Simulation summary

Within PBEsol on r2SCAN geometries, N_O at the (0001) I2 stacking fault in zinc(II) oxide (ZnO) [P63mc] (charge state -1) (remark: not checked against measurements) is found to have a segregation energy (on the site nearest the fault plane, negative if bound, from the side of the polar fault on which the guest's energy is lower) of 0.050 eV and a segregation energy (on the lowest site near the fault, negative if bound, from the side of the polar fault on which the guest's energy is lower) of -0.005 eV.
Li_i at a (110) anti-phase boundary (APB) in gallium antimonide (GaSb) [F-43m] (charge state +1) was studied in PBEsol on rescaled r2SCAN geometries (VASP) (remark: not checked against measurements), where its segregation energy (on the lowest site in the fault, negative if bound) equals 0.015 eV and its segregation energy (on the lowest site near the fault, negative if bound) equals -0.042 eV.
Be on Ru's site at the I1 stacking fault on (0001) in Ru [P63/mmc] was studied in RPBE on r2SCAN geometries (remark: not checked against measurements; the reference site may not be converged), where its segregation energy (on the site nearest the fault plane, negative if bound) equals -0.118 eV and its segregation energy (on the lowest site near the fault, negative if bound) equals -0.149 eV.
Cr on Rh's site at the coherent twin boundary on (111) in Rh [Fm-3m] was studied in r2SCAN (remark: not checked against measurements), where its segregation energy (on the site nearest the fault plane, negative if bound) equals -0.006 eV and its segregation energy (on the lowest site near the fault, negative if bound) equals -0.068 eV.
Within RPBE on rescaled r2SCAN geometries (VASP), Al_Au at the ISF on the (111) plane in gold (Au) [Fm-3m] (remark: not checked against measurements) is found to have a segregation energy (on the site nearest the fault plane, negative if bound) of -0.024 eV.
substitutional Sn on the Rh site 0.8 Å below the Si-terminated (011) surface of MnP-type RhSi (indexed with b < a < c, Sn off-site after relaxation) was studied in BEEF-vdW on rescaled rev-vdW-DF2 geometries (remark: the same calculation in rev-vdW-DF2 missed its lab check on pure metals; reference state: a whole plane shifted sideways, so it may depend on the slab's size), where its segregation energy (from the like site 3.3 Å deep, negative if this site is favored) equals -1.59 eV.
Ge_C at the ISF on the (111) plane in silicon carbide (SiC) [F-43m] (charge state 0) was studied in r2SCAN (VASP) (remark: not checked against measurements), where its segregation energy (on the site nearest the fault plane, negative if bound) equals -0.035 eV and its change in the fault energy per 1% of sites (of the C sites, estimated for a dilute random solution) equals 1.7 mJ/m².
Within PBEsol on r2SCAN geometries, P_N at the (10-10) IDB* inversion domain boundary in aluminum nitride (AlN) [P63mc] (charge state 0) (remark: not checked against measurements) is found to have a segregation energy (on the site nearest the fault plane, negative if bound) of 0.082 eV and a segregation energy (on the lowest site near the fault, negative if bound) of -0.026 eV.
substitutional O on the Si site 0.6 Å below the Ni-terminated δ-Ni2Si(100) surface (lattice constants ordered b < a < c) was studied in BEEF-vdW on rescaled rev-vdW-DF2 geometries (remark: the same calculation in rev-vdW-DF2 missed its lab check on pure metals), where its segregation energy (from the like site 3.5 Å deep, negative if this site is favored) equals -1.77 eV.
N substituting for Ge at an extrinsic stacking fault (ESF) on (111) in germanium (Ge) [Fd-3m] (charge state +1) was studied in r2SCAN (VASP) (remark: not checked against measurements), where its segregation energy (on the site nearest the fault plane, negative if bound) equals -0.001 eV and its segregation energy (on the lowest site near the fault, negative if bound) equals -0.024 eV.
Hf in place of one Si atom in the top plane of the Co/Si-terminated CoSi(100) surface was studied in BEEF-vdW on rescaled rev-vdW-DF2 geometries (remark: the same calculation in rev-vdW-DF2 missed its lab check on pure metals), where its segregation energy (from the like site 4.4 Å deep, negative if this site is favored) equals -0.86 eV.
Within r2SCAN, Co substituting for Al at the (111) coherent twin boundary in scandium trialuminide (Al3Sc) [Pm-3m] (remark: not checked against measurements) is found to have a segregation energy (on the site nearest the fault plane, negative if bound) of -0.148 eV and a change in the fault energy per 1% of sites (estimated for a dilute random solution) of -0.6 mJ/m².
Co_Ag at the ISF on the (111) plane in elemental silver (Ag) [Fm-3m] was studied in r2SCAN (remark: not checked against measurements), where its segregation energy (on the site nearest the fault plane, negative if bound) equals 0.081 eV and its segregation energy (on the lowest site near the fault, negative if bound) equals 0.001 eV.
Substitutional Bi on the Ir site at the (111) intrinsic stacking fault in cubic iridium [Fm-3m, no. 225] was studied in r2SCAN (remark: not checked against measurements), where its segregation energy (on the site nearest the fault plane, negative if bound) equals -0.333 eV.
Within r2SCAN, Ga substituting for Rh at the (110) antiphase boundary in rhodium aluminide (RhAl) [Pm-3m] (1/2[1-11] shift, after a sideways translation away from the ideal geometry) (remark: not checked against measurements) is found to have a segregation energy (on the site nearest the fault plane, negative if bound) of -1.469 eV.
Within PBEsol on rescaled r2SCAN geometries (VASP), Bi substituting for P at the (111) coherent twin boundary in indium(III) phosphide (InP) [F-43m] (rotational twin, charge state 0) (remark: not checked against measurements) is found to have a segregation energy (on the site nearest the fault plane, negative if bound) of -0.008 eV.
Within RPBE on r2SCAN geometries, F substituting for Si at the (001) stacking fault in titanium disilicide (TiSi2) [Fddd] (fault vector 1/4[110], cell axes ordered b < a < c) (remark: not checked against measurements; a lower structure may be missing) is found to have a segregation energy (on the site nearest the fault plane, negative if bound) of -0.238 eV.
Within r2SCAN, Sc substituting for Zn at the (111) coherent twin boundary in zinc(II) selenide (ZnSe) [F-43m] (rotational twin, charge state +1) (remark: not checked against measurements) is found to have a segregation energy (on the site nearest the fault plane, negative if bound, from the side of the polar fault on which the guest's energy is lower) of -0.020 eV and a segregation energy (on the lowest site near the fault, negative if bound, from the side of the polar fault on which the guest's energy is lower) of -0.039 eV.
Ca substituting for Al at the (110) antiphase boundary in aluminum arsenide (AlAs) [F-43m] (after shear displacement parallel to the boundary plane, starting from the ideal structure, defect charge q = -1) was studied in r2SCAN (remark: not checked against measurements; the reference site may not be converged), where its segregation energy (on the site nearest the fault plane, negative if bound) equals 0.187 eV and its segregation energy (on the lowest site near the fault, negative if bound) equals -0.250 eV.
The As vacancy at the intrinsic stacking fault on (111) in InAs [F-43m] (charge +1) was studied in r2SCAN (VASP) (remark: not checked against measurements; uncertain by about 0.005 eV from the potential step across the fault), where its segregation energy (on the site nearest the fault plane, negative if bound, from the side of the polar fault on which the guest's energy is lower) equals -0.020 eV and its segregation energy (on the lowest site near the fault, negative if bound, from the side of the polar fault on which the guest's energy is lower) equals -0.023 eV.
Within HSE06 on r2SCAN geometries, Mn_Zn at the ISF on the (111) plane in zinc telluride (ZnTe) [F-43m] (charge state 0) (remark: not checked against measurements) is found to have a segregation energy (on the site nearest the fault plane, negative if bound) of -0.020 eV.
Within HSE06 on r2SCAN geometries, Sc on Ga's site at the I2 stacking fault on (0001) in GaN [P63mc] (charge 0) (remark: not checked against measurements) is found to have a segregation energy (on the site nearest the fault plane, negative if bound) of 0.095 eV and a segregation energy (on the lowest site near the fault, negative if bound) of 0.008 eV.
Hafnium on the aluminum sublattice at the γus configuration for (111) slip by 1/6[11-2] in aluminum (Al) [Fm-3m] was studied in PBEsol on r2SCAN geometries (remark: not checked against measurements), where its segregation energy (on the site nearest the fault plane, negative if bound) equals -0.111 eV.
Si substituting for Ta at the (112) coherent twin boundary in tantalum metal (Ta) [Im-3m] (translated along the interface relative to the ideal geometry) was studied in RPBE on r2SCAN geometries (remark: not checked against measurements), where its segregation energy (on the site nearest the fault plane, negative if bound) equals -0.174 eV.
Ag in place of one Ru atom 0.2 Å below the Ru/Si-terminated CsCl-type RuSi(110) surface was studied in BEEF-vdW on rescaled rev-vdW-DF2 geometries (remark: the same calculation in rev-vdW-DF2 missed its lab check on pure metals; reference state: run without spin, though it may be magnetic), where its segregation energy (from the like site 4.2 Å deep, negative if this site is favored) equals -2.07 eV.
Chromium interstitial at an intrinsic-type stacking fault with (111) fault plane in silicon (Si) [Fd-3m] (charge state +1) was studied in r2SCAN (remark: not checked against measurements), where its segregation energy (on the lowest site in the fault, negative if bound) equals 0.002 eV and its segregation energy (on the lowest site near the fault, negative if bound) equals -0.010 eV.
W substituting for Ru at the (112) antiphase boundary in ruthenium aluminide (RuAl) [Pm-3m] (1/2[11-1] shift, after a sideways translation away from the ideal geometry) was studied in PBEsol on r2SCAN geometries (remark: not checked against measurements), where its segregation energy (on the site nearest the fault plane, negative if bound) equals -1.099 eV.
Sc_Ga at the ISF on the (111) plane in gallium(III) arsenide (GaAs) [F-43m] (charge state 0) was studied in HSE06 on r2SCAN geometries (VASP) (remark: not checked against measurements), where its segregation energy (on the site nearest the fault plane, negative if bound) equals -0.111 eV.
Interstitial N at the coherent twin boundary on (112) in W [Im-3m] was studied in r2SCAN (remark: not checked against measurements; may not be converged with the cell's size), where its segregation energy (on the lowest site in the fault, negative if bound) equals -1.751 eV.
Within HSE06 on r2SCAN geometries, Sc_Cd at the (0001) I2 stacking fault in cadmium(II) sulfide (CdS) [P63mc] (charge state +1) (remark: not checked against measurements) is found to have a segregation energy (on the site nearest the fault plane, negative if bound, from the side of the polar fault on which the guest's energy is lower) of 0.067 eV and a segregation energy (on the lowest site near the fault, negative if bound, from the side of the polar fault on which the guest's energy is lower) of 0.021 eV.
Cd_Hf at the (0001) I2 stacking fault in hafnium (Hf) [P63/mmc] was studied in RPBE on r2SCAN geometries (remark: not checked against measurements), where its segregation energy (on the site nearest the fault plane, negative if bound) equals -0.305 eV.
Sn_In at the ISF on the (111) plane in indium(III) antimonide (InSb) [F-43m] (charge state +1) was studied in PBEsol on rescaled r2SCAN geometries (VASP) (remark: not checked against measurements; uncertain by about 0.005 eV from the potential step across the fault), where its segregation energy (on the site nearest the fault plane, negative if bound, from the side of the polar fault on which the guest's energy is lower) equals -0.003 eV.